We ran r²SCAN+rVV10 on SrLuAuTe3 (Cmcm) and found that its theoretical band gap is 0.95 eV. We ran r²SCANh on CaY<sub>2</sub>H<sub>6</sub> (Immm, No. 71) and found that its theoretical band gap is 0.00 eV. Measurements on Bi2O3 (α, monoclinic, P21/c) find a band gap of 2.85 eV. When Bi2O3 (Ama2) is calculated with HSE06 with spin-orbit coupling, the theoretical band gap is 3.76 eV. When YAlCO (P6<sub>3</sub>mc, No. 186) is calculated with HSE, the theoretical band gap is 2.20 eV.